When L12 Fe3Ga (111) [Pm-3m, cubic] is calculated with BEEF-vdW, on RPBE's structures, the adsorption energy of O by BEEF-vdW is -0.50 eV.